With PBEsol, we obtain for an O vacancy in a stack of monoclinic HfO2(001) between TiN(111) electrodes (0.9 Å from the electrode's outer plane at interface 2, at a site bonded to 1 Hf + 3 Ti, 6.3×10¹³ per cm²) (remark: one site in one model; the oxide holds a little charge at the Fermi level; only its sign was checked against measurements) a shift in electron barrier height (positive if the EWF increases) of 0.01 eV.
Calculations on substitutional F at the O site in orthorhombic Hf₀.₅Zr₀.₅O₂ between TiN(111) electrodes with an excess of 5.6 O per nm² (distance to the outermost electrode plane 1.3 Å, interface 2, neighbours: 3 Ti, 1 Zr, sheet density 6.3×10¹³ cm⁻²) with r2SCAN (remark: one site in one model; the oxide holds a little charge at the Fermi level; only its sign was checked against measurements) yield a shift in electron barrier height (positive if the EWF increases) of -0.06 eV.
With r2SCAN, we obtain for substitutional hydrogen at the oxygen site in a monoclinic HfO₂(010) capacitor with two Mo(110) electrodes and 5.6 extra oxygen atoms per nm² (distance to the outermost electrode plane 1.8 Å, interface 1, neighbours: 2 Hf, 1 Mo, sheet density 9.4×10¹³ cm⁻²) (remark: one site in one model; only its sign was checked against measurements) a shift in electron barrier height (positive if the EWF increases) of -0.09 eV.
With r2SCAN, we obtain for interstitial oxygen in an amorphous Al₂O₃ stack between TiN(001) electrodes (interface #2, 2.0 Å from the electrode's outermost atomic layer, 8.6×10¹³/cm²) (remark: one site in one model; includes a wider rearrangement of the stack; only its sign was checked against measurements) a shift in electron barrier height (positive if the EWF increases) of 0.08 eV.
With r2SCAN, we obtain for interstitial H in a stack of monoclinic HfO₂(010) sandwiched between Pt(111) electrodes (interface #1, 1.7 Å from the electrode's outermost atomic layer, 9.4×10¹³/cm²) (remark: one site in one model; only its sign was checked against measurements) a shift in electron barrier height (positive if the EWF increases) of -0.04 eV.
Calculations on interstitial O in a stack of amorphous SiO2 between W(110) electrodes with 1.8 more O per nm² (3.6 Å inside the electrode from interface 1, 8.8×10¹³ per cm²) with HSE06 (remark: one site in one model; only its sign was checked against measurements) yield a shift in electron barrier height (positive if the EWF increases) of 0.05 eV.
Calculations on oxygen interstitial in an platinum(111)/amorphous ZrO₂/platinum(111) stack (interface #1, 1.1 Å from the electrode's outermost atomic layer, 9.9×10¹³/cm²) with PBEsol (remark: one site in one model; only its sign was checked against measurements) yield a shift in electron barrier height (positive if the EWF increases) of -0.01 eV.
Calculations on interstitial hydrogen in an amorphous HfO₂ stack between TaN(001) electrodes, enriched by 4.8 O per nm² (3.2 Å deep in the electrode from interface 1, areal density 8.0×10¹³ cm⁻²) with HSE06 (remark: one site in one model; includes a wider rearrangement of the stack; only its sign was checked against measurements) yield a shift in electron barrier height (positive if the EWF increases) of 0.04 eV.
With r2SCAN, we obtain for a W vacancy in a stack of monoclinic HfO2(010) between W(110) electrodes (electrode plane in contact with the oxide, interface 1, first shell of 2 O + 8 W, defect coverage 9.4×10¹³ cm⁻²) (remark: one site in one model; only its sign was checked against measurements) a shift in electron barrier height (positive if the EWF increases) of -0.08 eV.
Calculations on O interstitial in an O-enriched TiN(001)/a-ZrO₂/TiN(001) stack (+5.2 O/nm²) (interface #1, 1.9 Å from the electrode's outermost atomic layer, 8.6×10¹³/cm²) with LAK (remark: one site in one model; only its sign was checked against measurements) yield a shift in electron barrier height (positive if the EWF increases) of 0.08 eV.
With r2SCAN, we obtain for an O vacancy in a stack of amorphous HfO2 and amorphous SiO2 between TiN(001) electrodes with 1.7 more O per nm² (at interface 2 (electrode/amorphous SiO₂), 2.0 Å from the electrode's outer plane, bonded to 1 Si and 1 Ti, 8.6×10¹³ per cm²) (remark: one site in one model; only its sign was checked against measurements) a shift in electron barrier height (positive if the EWF increases) of 0.19 eV.
With r2SCAN, we obtain for the O site occupied by H in a stack of amorphous SiO₂ between two TiN(001) contacts with an extra 1.7 O per nm² (distance to the outermost electrode plane 2.0 Å, interface 1, neighbours: 2 Si, 1 Ti, sheet density 8.6×10¹³ cm⁻²) (remark: one site in one model; another form of the defect shifts it differently; only its sign was checked against measurements) a shift in electron barrier height (positive if the EWF increases) of 0.15 eV.